Calculated properties

Calculations on ordered ScAgTiSe2.5S1.5 (space group Cm) with hybrid DFT (HSE06) (remark: doubtful: it includes the strain energy of another functional's geometry) yield an excess enthalpy over a mechanical mixture of Imma ScAgTiS4 and Imma ScAgTiSe4 of 13.93 meV per atom.